Computed values

Calculations on tetragonal Sn₃As₄ (No. 121) (spin polarisation off) with r2SCAN+rVV10 yield a theoretical density of 5.65 g/cc and a crystal binding energy relative to isolated atoms of 3.30 eV atom⁻¹. With r2SCAN meta-GGA, we obtain for monoclinic BaGa₅Si₃ (No. 8) a heat of formation of -0.2 eV atom⁻¹.